{"compound": "RbFe(CO3)2", "space_group": "R-3", "method": "PBEsol+DMFT at 600 K", "magnetic-ion contribution to the states at the poorer edge of that gap [%]": 40}
{"compound": "PbInTiS4", "space_group": "Pnma", "method": "r²SCAN", "shear modulus μ [GPa]": 35, "elastic modulus [GPa]": 89}
{"compound": "Nb2V4InSn", "space_group": "Amm2", "method": "r²SCAN", "magnetization M [μB/atom]": 0.00}
{"compound": "Zn2Fe3In6VO18", "space_group": "P-62m", "method": "r2SCAN+U", "bulk modulus K [GPa]": 180}
{"compound": "Bi3NiO6", "space_group": "P-1", "method": "r2SCAN+U+rVV10", "formation energy from the elements [eV atom⁻¹]": -1.26}
{"compound": "Ti4O3N2", "space_group": "Pmmn", "method": "r²SCAN", "magnetization M [μB/atom]": 0.00}
{"compound": "Pt2MoO7 (0 0 1)", "space_group": "P2_1/c", "method": "r²SCAN", "specific surface energy [J m⁻²]": 0.81}
{"compound": "MoO2F", "space_group": "P4/mbm", "method": "r2SCAN+rVV10", "atomic volume [Å^3/atom]": 14.1}